[r2SCAN molecular dynamics] Si(111) with singly terminated top-layer atoms (7.8 per nm² carrying F instead of H, any others keeping H), recoil ejection of SiF from the surface, COM kick to SiF along the outward normal, E_recoil = 7.607 eV, 3 Si-Si bonds to slab, group's Si at depth 1.61 Å from topmost atom, A_cell = 1.15 nm², T = 0 K, one run: magnetic moment within the SiF's atomic spheres (at 114.76 fs) = 0.22 μB